| crystal | space group | system | functional | specific surface energy [J m⁻²] |
|---|---|---|---|---|
| L12 Ni3Mn | Pm-3m | (111) surface, film 4.0 angstroms in thickness | PBEsol | 2.4 |